DFT results

Within r²SCAN, YLa5P2S4 (space group P1) is found to have an average distance from La to its 6 nearest neighbors of 2.962 Å.

LaY2BiTe2 (space group C2/m) was studied in r²SCAN, where its average distance from La to its 6 nearest neighbors equals 3.230 Å.